{"compound": "Hf2ZrSe3Te3", "space_group": "P3m1", "system": "neutral hafnium vacancy (site 2 of 2), cell size N_atoms = 36", "method": "DFT (LDA)", "density of states within about 0.4 eV of the Fermi level [states/eV per atom]": 0.311}
{"compound": "CsOs2O6", "space_group": "I41/amd", "method": "DFT-r2SCAN", "density of states within about 0.4 eV of the Fermi level [states/eV per atom]": 0.578}
{"compound": "PtSn3P2", "space_group": "P1", "system": "Ge substituting for P (site 1 of 4), 25% Ge", "method": "DFT-r2SCAN", "density of states within about 0.4 eV of the Fermi level [states/eV per atom]": 0.270}
{"compound": "AuMg", "space_group": "R-3m", "method": "DFT-PBEsol", "density of states within about 0.4 eV of the Fermi level [states/eV per atom]": 0.278, "Drude plasma energy (mean over directions) [eV]": 8.856, "Drude plasma energy (in the basal plane) [eV]": 8.862, "Drude plasma energy (along c) [eV]": 8.845, "resistivity times mean free path, ρλ (mean over directions) [10⁻¹⁶ Ω m²]": 8.658, "resistivity times mean free path, ρλ (in the basal plane) [10⁻¹⁶ Ω m²]": 8.629}
{"compound": "W3Al", "space_group": "Immm", "method": "WC", "density of states within about 0.4 eV of the Fermi level [states/eV per atom]": 0.617}
{"compound": "ordered Zr0.5Ti0.5H", "space_group": "Pmmm", "system": "neutral titanium vacancy, cell size N_atoms = 32", "method": "r²SCAN+D3(BJ)", "density of states within about 0.4 eV of the Fermi level [states/eV per atom]": 0.542}
{"compound": "ZrTiSi2", "space_group": "Pmn21", "system": "Ge substituting for Si (next to 2 Si, 4 Ti and 3 Zr), 1 in 16", "method": "DFT-PBE", "density of states within about 0.4 eV of the Fermi level [states/eV per atom]": 0.382}
{"compound": "SrCuSb", "space_group": "P63/mmc", "method": "TPSS", "density of states within about 0.4 eV of the Fermi level [states/eV per atom]": 0.137}
{"compound": "Ti4HgPbC2", "space_group": "P-6m2", "system": "substitutional bismuth impurity at the lead site, on 1 of 4 sublattice sites", "method": "DFT-PBEsol", "density of states within about 0.4 eV of the Fermi level [states/eV per atom]": 0.524}
{"compound": "Ta2NbRu9", "space_group": "Cmmm", "system": "substitutional platinum impurity at the ruthenium site (site 2 of 4), 5.56% Pt doping", "method": "PW91", "density of states within about 0.4 eV of the Fermi level [states/eV per atom]": 1.054}
{"compound": "ScTaB4", "space_group": "Pmmm", "system": "Nb substituting for Sc, 1 in 4", "method": "DFT-PBEsol", "density of states within about 0.4 eV of the Fermi level [states/eV per atom]": 0.177}
{"compound": "C1b MnPtSb", "system": "substitutional tin impurity at the antimony site, on 1 of 8 sublattice sites", "method": "LAK", "density of states within about 0.4 eV of the Fermi level [states/eV per atom]": 0.327, "spin polarisation near the Fermi level [%]": 37.19, "net spin moment of the cell [μB]": 32.67, "largest spin moment on one atom [μB]": 4.184}